DFT results

Within DD-PBE0 on HSE06 geometries, K on Al's site in wurtzite AlN (P63mc) (charge -1, spin 1/2, about Cs symmetry, nucleus: Al with 4 N at 1.86 to 1.89 Å, 1.88 Å from the atom with the most spin, mean of 2 alike) is found to have an e²qQ/h of ²⁷Al of -4.88 MHz and a Voronoi spin population of the atom of -0.004 electrons.